Simulation summary

| formula | symmetry | functional | result |
|---|---|---|---|
| Y4CuSn8 | Pmm2 | r2SCAN meta-GGA | plasma frequency ω_p 4.00 eV; rms electron group velocity at E_F 6.62 ×10⁵ m/s; ρλ 22.0 ×10⁻¹⁶ Ω m²; minimum plasma frequency 2.10 eV; Drude plasma energy (maximum over directions) 4.97 eV; ρλ product along the best axis 14.5 ×10⁻¹⁶ Ω m² |
| Zr2AuIn | Pmmm | r2SCAN meta-GGA | plasma frequency ω_p 3.58 eV; rms electron group velocity at E_F 4.44 ×10⁵ m/s; ρλ 18.7 ×10⁻¹⁶ Ω m²; minimum plasma frequency 3.28 eV; Drude plasma energy (maximum over directions) 4.09 eV; ρλ product along the best axis 13.7 ×10⁻¹⁶ Ω m² |
| Ta5AlSi2 | I4/mcm | r2SCAN meta-GGA | plasma frequency ω_p 2.65 eV; rms electron group velocity at E_F 4.65 ×10⁵ m/s; ρλ 34.0 ×10⁻¹⁶ Ω m²; minimum plasma frequency 2.45 eV; Drude plasma energy (maximum over directions) 3.02 eV; ρλ product along the best axis 27.3 ×10⁻¹⁶ Ω m² |
| Ca2MgRh4Sb3 | P-4m2 | r2SCAN meta-GGA | plasma frequency ω_p 3.47 eV; rms electron group velocity at E_F 4.12 ×10⁵ m/s; ρλ 18.7 ×10⁻¹⁶ Ω m²; minimum plasma frequency 3.20 eV; Drude plasma energy (maximum over directions) 3.60 eV; ρλ product along the best axis 16.5 ×10⁻¹⁶ Ω m² |
| SmZn2 | Imma | r2SCAN meta-GGA | plasma frequency ω_p 3.90 eV; rms electron group velocity at E_F 3.92 ×10⁵ m/s; ρλ 14.2 ×10⁻¹⁶ Ω m²; minimum plasma frequency 3.38 eV; Drude plasma energy (maximum over directions) 4.27 eV; ρλ product along the best axis 13.2 ×10⁻¹⁶ Ω m² |
| Ca3Cu2Ga3 | Cmcm | r2SCAN meta-GGA | plasma frequency ω_p 3.36 eV; rms electron group velocity at E_F 3.94 ×10⁵ m/s; ρλ 19.0 ×10⁻¹⁶ Ω m²; minimum plasma frequency 2.57 eV; Drude plasma energy (maximum over directions) 4.06 eV; ρλ product along the best axis 13.6 ×10⁻¹⁶ Ω m² |
| IrPdAl2 | Fm-3m | r2SCAN meta-GGA | plasma frequency ω_p 7.12 eV; rms electron group velocity at E_F 8.21 ×10⁵ m/s; ρλ 8.51 ×10⁻¹⁶ Ω m² |
| TbH3 (terbium(III) hydride) | Fm-3m | r2SCAN meta-GGA | plasma frequency ω_p 1.48 eV; rms electron group velocity at E_F 3.29 ×10⁵ m/s; ρλ 88.8 ×10⁻¹⁶ Ω m² |
| MgMn3Ru3P4 | P-6m2 | r2SCAN meta-GGA | plasma frequency ω_p 2.13 eV; rms electron group velocity at E_F 2.09 ×10⁵ m/s; ρλ 27.3 ×10⁻¹⁶ Ω m²; minimum plasma frequency 1.89 eV; Drude plasma energy (maximum over directions) 2.55 eV; ρλ product along the best axis 21.1 ×10⁻¹⁶ Ω m² |
| LaRu2IrB2 | Cmmm | r2SCAN meta-GGA | plasma frequency ω_p 4.39 eV; rms electron group velocity at E_F 4.38 ×10⁵ m/s; ρλ 12.7 ×10⁻¹⁶ Ω m²; minimum plasma frequency 3.64 eV; Drude plasma energy (maximum over directions) 5.59 eV; ρλ product along the best axis 8.37 ×10⁻¹⁶ Ω m² |
| Li5Ca7Sn11 | Cmcm | r2SCAN meta-GGA | plasma frequency ω_p 2.14 eV; rms electron group velocity at E_F 3.91 ×10⁵ m/s; ρλ 45.9 ×10⁻¹⁶ Ω m²; minimum plasma frequency 0.64 eV; Drude plasma energy (maximum over directions) 3.46 eV; ρλ product along the best axis 18.5 ×10⁻¹⁶ Ω m² |
| Ti3VPd12 | P4/mmm | r2SCAN meta-GGA | plasma frequency ω_p 2.83 eV; rms electron group velocity at E_F 4.81 ×10⁵ m/s; ρλ 36.4 ×10⁻¹⁶ Ω m²; minimum plasma frequency 2.44 eV; Drude plasma energy (maximum over directions) 3.01 eV; ρλ product along the best axis 31.2 ×10⁻¹⁶ Ω m² |
| VW4Al | C2/m | r2SCAN meta-GGA | plasma frequency ω_p 3.84 eV; rms electron group velocity at E_F 4.56 ×10⁵ m/s; ρλ 15.9 ×10⁻¹⁶ Ω m²; minimum plasma frequency 3.36 eV; Drude plasma energy (maximum over directions) 4.25 eV; ρλ product along the best axis 13.2 ×10⁻¹⁶ Ω m² |
| CoPt6Ga | P4/mmm | r2SCAN meta-GGA | plasma frequency ω_p 4.55 eV; rms electron group velocity at E_F 3.93 ×10⁵ m/s; ρλ 9.95 ×10⁻¹⁶ Ω m²; minimum plasma frequency 3.62 eV; Drude plasma energy (maximum over directions) 4.96 eV; ρλ product along the best axis 8.56 ×10⁻¹⁶ Ω m² |
| RhCuAl2 | Cmme | r2SCAN meta-GGA | plasma frequency ω_p 2.17 eV; rms electron group velocity at E_F 5.38 ×10⁵ m/s; ρλ 64.2 ×10⁻¹⁶ Ω m²; minimum plasma frequency 1.97 eV; Drude plasma energy (maximum over directions) 2.43 eV; ρλ product along the best axis 45.9 ×10⁻¹⁶ Ω m² |
| MnFe | Pmmn | r2SCAN meta-GGA | plasma frequency ω_p 3.70 eV; rms electron group velocity at E_F 4.03 ×10⁵ m/s; ρλ 15.0 ×10⁻¹⁶ Ω m²; minimum plasma frequency 1.74 eV; Drude plasma energy (maximum over directions) 4.79 eV; ρλ product along the best axis 8.43 ×10⁻¹⁶ Ω m² |
| Co4AuSe8 | F-43m | r2SCAN meta-GGA | plasma frequency ω_p 2.55 eV; rms electron group velocity at E_F 2.71 ×10⁵ m/s; ρλ 23.5 ×10⁻¹⁶ Ω m² |
| Mn2CuGa4 | I4/mmm | r2SCAN meta-GGA | plasma frequency ω_p 5.55 eV; rms electron group velocity at E_F 7.61 ×10⁵ m/s; ρλ 13.1 ×10⁻¹⁶ Ω m²; minimum plasma frequency 5.47 eV; Drude plasma energy (maximum over directions) 5.69 eV; ρλ product along the best axis 11.9 ×10⁻¹⁶ Ω m² |
| TaRuIrGa | I-4m2 | r2SCAN meta-GGA | plasma frequency ω_p 4.90 eV; rms electron group velocity at E_F 7.39 ×10⁵ m/s; ρλ 15.3 ×10⁻¹⁶ Ω m²; minimum plasma frequency 1.99 eV; Drude plasma energy (maximum over directions) 8.00 eV; ρλ product along the best axis 5.77 ×10⁻¹⁶ Ω m² |
| Pr21Fe8C12Bi7 | Fm-3m | r2SCAN meta-GGA | plasma frequency ω_p 0.89 eV; rms electron group velocity at E_F 1.31 ×10⁵ m/s; ρλ 86.7 ×10⁻¹⁶ Ω m² |
| MnP-type RhSb | - | r2SCAN meta-GGA | plasma frequency ω_p 3.55 eV; rms electron group velocity at E_F 4.94 ×10⁵ m/s; ρλ 21.1 ×10⁻¹⁶ Ω m²; minimum plasma frequency 3.37 eV; Drude plasma energy (maximum over directions) 3.84 eV; ρλ product along the best axis 18.9 ×10⁻¹⁶ Ω m² |
| NbWIr6 | P4/mmm | r2SCAN meta-GGA | plasma frequency ω_p 5.59 eV; rms electron group velocity at E_F 6.73 ×10⁵ m/s; ρλ 11.2 ×10⁻¹⁶ Ω m² |
| Y2CoB10 | Pbam | r2SCAN meta-GGA | plasma frequency ω_p 3.25 eV; rms electron group velocity at E_F 4.72 ×10⁵ m/s; ρλ 23.2 ×10⁻¹⁶ Ω m²; minimum plasma frequency 2.68 eV; Drude plasma energy (maximum over directions) 4.03 eV; ρλ product along the best axis 16.4 ×10⁻¹⁶ Ω m² |
| ordered La3PSe0.5S1.5 | C2/m | r2SCAN+rVV10 | plasma frequency ω_p 3.96 eV; rms electron group velocity at E_F 6.20 ×10⁵ m/s; ρλ 20.4 ×10⁻¹⁶ Ω m²; minimum plasma frequency 3.61 eV; Drude plasma energy (maximum over directions) 4.26 eV; ρλ product along the best axis 18.3 ×10⁻¹⁶ Ω m² |
| CaYAu4Zn2 | P4/mmm | r2SCAN meta-GGA | plasma frequency ω_p 6.15 eV; rms electron group velocity at E_F 8.42 ×10⁵ m/s; ρλ 11.6 ×10⁻¹⁶ Ω m²; minimum plasma frequency 6.10 eV; Drude plasma energy (maximum over directions) 6.24 eV; ρλ product along the best axis 11.3 ×10⁻¹⁶ Ω m² |
| Y3Pd4Ge6 | P21/m | r2SCAN meta-GGA | plasma frequency ω_p 3.55 eV; rms electron group velocity at E_F 5.03 ×10⁵ m/s; ρλ 21.1 ×10⁻¹⁶ Ω m²; minimum plasma frequency 2.28 eV; Drude plasma energy (maximum over directions) 4.75 eV; ρλ product along the best axis 12.3 ×10⁻¹⁶ Ω m² |
| Hf2GeSb | P63/mmc | r2SCAN meta-GGA | plasma frequency ω_p 3.87 eV; rms electron group velocity at E_F 4.81 ×10⁵ m/s; ρλ 16.7 ×10⁻¹⁶ Ω m²; minimum plasma frequency 2.16 eV; Drude plasma energy (maximum over directions) 4.48 eV; ρλ product along the best axis 12.4 ×10⁻¹⁶ Ω m² |
| Ni5GeSe2 | I4/mmm | r2SCAN+rVV10 | plasma frequency ω_p 2.97 eV; rms electron group velocity at E_F 3.44 ×10⁵ m/s; ρλ 20.7 ×10⁻¹⁶ Ω m²; minimum plasma frequency 0.75 eV; Drude plasma energy (maximum over directions) 3.60 eV; ρλ product along the best axis 14.2 ×10⁻¹⁶ Ω m² |
| CaLaMg2Co | P4/mmm | r2SCAN meta-GGA | plasma frequency ω_p 3.05 eV; rms electron group velocity at E_F 4.24 ×10⁵ m/s; ρλ 24.2 ×10⁻¹⁶ Ω m²; minimum plasma frequency 2.27 eV; Drude plasma energy (maximum over directions) 4.18 eV; ρλ product along the best axis 13.3 ×10⁻¹⁶ Ω m² |
| HfTi2NiPd3As4 | Pm | r2SCAN meta-GGA | plasma frequency ω_p 0.91 eV; rms electron group velocity at E_F 2.07 ×10⁵ m/s; ρλ 129 ×10⁻¹⁶ Ω m²; minimum plasma frequency 0.67 eV; Drude plasma energy (maximum over directions) 1.04 eV; ρλ product along the best axis 88.4 ×10⁻¹⁶ Ω m² |
| Pd6Ag5Ga | Immm | r2SCAN meta-GGA | plasma frequency ω_p 5.36 eV; rms electron group velocity at E_F 8.73 ×10⁵ m/s; ρλ 15.6 ×10⁻¹⁶ Ω m²; minimum plasma frequency 5.18 eV; Drude plasma energy (maximum over directions) 5.52 eV; ρλ product along the best axis 13.9 ×10⁻¹⁶ Ω m² |
| Sr4CuSn8 | Pmm2 | r2SCAN meta-GGA | plasma frequency ω_p 4.68 eV; rms electron group velocity at E_F 7.21 ×10⁵ m/s; ρλ 17.7 ×10⁻¹⁶ Ω m²; minimum plasma frequency 1.92 eV; Drude plasma energy (maximum over directions) 5.79 eV; ρλ product along the best axis 12.3 ×10⁻¹⁶ Ω m² |